Calculated properties

G0W0@ωB97X-D3(BJ)//ωB97X-D3(BJ) predicts that gaseous SiEtCl2 (name: dichloro(ethyl)silicon) (remark: not checked against measurements) has a binding energy of occupied level 13 (counted from the highest, with levels of like energy grouped) of 17.2 eV, a binding energy of occupied level 14 (counted from the highest, with levels of like energy grouped) of 21.0 eV, a binding energy of occupied level 15 (counted from the highest, with levels of like energy grouped) of 24.6 eV, a binding energy of occupied level 16 (counted from the highest, with levels of like energy grouped) of 25.1 eV and a binding energy of occupied level 17 (counted from the highest, with levels of like energy grouped) of 25.8 eV.
LAK on r²SCAN geometries gives an H atom (neighbours Zn at 1.77 Å (which has 3 O), In at 1.84 Å (5 O); nearest O at 2.33 and 2.55 Å) at an O vacancy holding one H (charge -1; as H on metal; the missing O was bonded to 4 In; nearest metals In at 1.7 Å, In at 1.8 Å, In at 2.2 Å, In at 2.4 Å and Zn at 3.2 Å) in amorphous mixed oxide of indium, gallium and zinc in the atomic proportions 5:1:3 (remark: such values missed their lab check, which had only other elements; a learned potential made the glass; it may ionize in a larger cell; metals trap two of the electrons, and in HSE06 such forms are almost never as stable as charge +1) a quadrupole coupling C_Q of ²H of 0.044 MHz and a field-gradient asymmetry η of 0.51.
DFT-r2SCAN gives interstitial H near the interface of HfO2 on GaN(0001) (1.1 Å into the amorphous HfO2 from interface 1, the Ga face, (0001), of GaN against HfO2, bonded to 1 O at charge +1, bonded to 1 Ga + 1 Hf at charge -1, Fermi level at the VBM of GaN, against H2 molecules) (remark: one site in one model; the H stays a proton, with its electrons on the stack's own atoms; not checked against measurements) a formation energy (charge 0) of 2.28 eV.
DFT-r2SCAN predicts that an O atom (neighbours Zn at 1.96 Å (which has 4 O), In at 2.15 Å (5 O), In at 2.27 Å (6 O), In at 2.33 Å (6 O); 2.14 Å from the defect) at an O vacancy (charge +2; the missing O was bonded to 2 In and 2 Zn; nearest metals Zn at 2.2 Å, In at 2.3 Å, In at 2.5 Å, Zn at 2.5 Å and In at 3.4 Å) in amorphous mixed oxide of indium, gallium and zinc in the atomic proportions 10:1:1 (remark: such values missed their lab check; a learned potential made the glass; the sign means little, as η is near 1) has a quadrupole coupling C_Q of ¹⁷O of -2.36 MHz and a field-gradient asymmetry η of 0.92.
LC-ωPBE-D3(BJ)/SMD//B3LYP-D4 predicts that the aqueous cleavage of the In-N bond of InCl2(H2O)-NHIn(OH)2(H2O) (a cluster model of InN) by acid hydrolysis with H3O⁺ (3 further explicit waters, etchant at 1 mol/L, hydrolysis) (remark: this method missed its lab check; the metal has fewer neighbors than in many solids, so may react far more easily than its film; the metal may hold too few waters; ωB97M-V's barriers on metals are below measured ones; forms with a further bridge, which can be much lower, were left out) has a Gibbs energy barrier at 25 °C (largest rise from the reactants or any minimum reached first) of 70.6 kJ/mol and a log10 of the Eyring rate per bond in s⁻¹ (25 °C, 1 mol/L of etchant) of 0.4.
harmonic transition-state theory on RPBE//rev-vdW-DF2 predicts that the reaction CH3OH* → CH3* + OH* on Mo(110) precovered with 2.3 (EtCp) per nm² (1.75 nm² cell) has a log10 of the backward rate constant in s⁻¹ (300 °C, per site at unit coverages) of -7.6 and a log10 of the reaction probability per collision from the gas (300 °C, if the layer doesn't block it) of -17.3.
r²SCAN+rVV10 gives N_O at the 180° domain wall on (010) in polar orthorhombic HfO2 (space group Pca2_1) (with the tetragonal pattern kept and the polar layers in register, at +1% biaxial strain across the polar axis, charge -1, defect at (0.25, 0.75, 0.25) of the non-polar parent's cell, 3-fold O site, one defect per 53 Å² of wall, wall moving with oxygen staying in its cation tetrahedron) (remark: not checked against measurements) a barrier for the same area of wall without the defect of 0.315 eV.
optB86b-vdW predicts that a 4-layer stack of GaS in AbbA BccB CaaC AccA stacking (sites lettered from the bottom, anions in capitals) (remark: not checked against measurements) has a lattice constant (fixed at the lone layer's) of 3.592 Å, an electrostatic potential step (vacuum above minus below) of -30.8 mV and an out-of-plane 2D polarization (positive upward) of -0.273 pC/m.
HSE06-D3(BJ)//r²SCAN+rVV10 with a CCSD(T) cluster correction gives the etch step (*O)3SiF + HCl(g) → (*O)2SiClF + *OH (HCl breaking the Si-O back bond; once the site has reacted with 1 HF) on bare (0001) surface of α-quartz SiO2, capped by siloxane (Si–O–Si) bridges (1.44 nm² cell) (remark: not checked against measurements) an adsorption energy before reaction (negative if bound) of -0.23 eV and a reaction energy (from the separated reactants to the product) of 0.94 eV.
r²SCAN+rVV10 gives BF3 adsorbed on bare Cu(100) (coverage 0.99 per nm², intact) a deformation energy of the surface of 0.00 eV, a deformation energy of the adsorbate of 0.01 eV, an interaction energy of the deformed adsorbate and surface of -0.30 eV, a nonlocal dispersion term of the adsorption energy of -0.16 eV, a zero-point energy change on adsorption of 0.00 eV and a highest harmonic wavenumber of the adsorbate of 1431 cm-1.
transition-state theory with Eckart tunneling on PBE0-D3(BJ)//ωB97X-D3(BJ) gives the homogeneous gas-phase protolytic reaction between Ga(CH3O)(CH3)2 and CH3OH producing Ga(CH3O)2(CH3) and CH4 (remark: the same calculation in ωB97M-V missed its lab check on rates) a log10 of the rate constant in cm³ molecule⁻¹ s⁻¹ (100 °C, high-pressure limit) of -20.5, a log10 of the rate constant in cm³ molecule⁻¹ s⁻¹ (200 °C, high-pressure limit) of -19.3, a log10 of the rate constant in cm³ molecule⁻¹ s⁻¹ (300 °C, high-pressure limit) of -18.5 and a log10 of the rate constant in cm³ molecule⁻¹ s⁻¹ (400 °C, high-pressure limit) of -17.8.
DFT-r2SCAN gives α-In2Se3-type monolayer GaInTe3 (Te-Ga-Te-In-Te, bottom to top) (the polar form is the one with its fourfold metal below, in the reversed form with its fourfold metal above, on the polar form's lattice) (remark: not checked against measurements; the reversed form is unstable) an electrostatic potential step (vacuum above minus below) of 0.799 V.
DFT-r2SCAN predicts that the Sr–Zr complex (Sr(La)–Zr(La)) in hexagonal lanthanum oxide (space group P-3m1) (charge 0, atom: Sr with 7 O at 2.42 to 2.97 Å, part of the defect) has a Bader charge of Sr (ground state) of 1.58 e.
ωB97M-V//r²SCAN+rVV10 gives the reaction Ge-H* + ZrCl4 → Ge-ZrCl3* + HCl (ligand exchange on a hydrogen-ended surface) on H-saturated Ge(100)-(2×1) dimer surface, one H per dimer atom (1.28 nm² cell) (remark: not checked against measurements) an activation barrier (from the adsorbed state) of 1.64 eV, a transition-state energy (relative to the separated reactants) of 0.95 eV, a reverse barrier (from the adsorbed products) of 0.28 eV and an overall barrier (largest rise from any state to a later one, desorption included) of 1.77 eV.
one-shot HSE06 on r²SCAN+rVV10 orbitals and geometries gives a self-supporting (101)-cut sheet of tetragonal anatase (I41/amd) TiO2 made up of 6 layers of cations (2×1 cell, bare, doped with 1 Hf for Ti per 39 Å² cell, dopants in the middle layers) (remark: not checked against measurements) a solution energy (taking up monoclinic HfO2 and giving off rutile TiO2) of 0.462 eV per Hf.
PBEsol on r²SCAN+rVV10 geometries gives a substrate-free ZrO2 film with a thickness of 6 cation layers, cut parallel to the (111) plane of the polar Pca21 crystal (polar axis c, with 1 × (OH⁻ added on the positive face and H⁺ added on the negative face), doped with 1 La for Zr and 1 interstitial H per 46 Å² cell, dopants in the outermost cation layer at the polarization's negative face) (remark: not checked against measurements; sensitive to the arrangement of H) a change on doping in the vacuum-level step (polarization's positive face minus polarization's negative face) of 0.96 eV.